DFT results

rhombohedral caesium germanium bromide (R3m), on the r2SCAN+rVV10 structure by HSE06 → calculated least direct gap 1.53 eV